## monoclinic HfO2, Na substituting for Hf (Na_Hf), M_tot = 0 μ_B at q = -1, M_tot = 1 μ_B at q = -2
HISS results
remark: one charge is never the lowest (negative U); the carrier changes its orbital on the way; one vibration describes it poorly; from an extrapolated curve; such barriers missed their lab check, and real ones can be far lower
classical capture barrier from the configuration-coordinate curves (electron capture at charge -1): 0.09 eV
Marcus capture barrier (electron capture at charge -1): 0.00 eV